{"compound": "TiO2", "space_group": "P6_3/mmc", "method": "LDA", "mean electron effective mass [m_e]": 0.95, "experimental value": "TiO2 (anatase, I41/amd): electron mass = 1 m_e (smallest effective mass, slightly oxygen-deficient)"}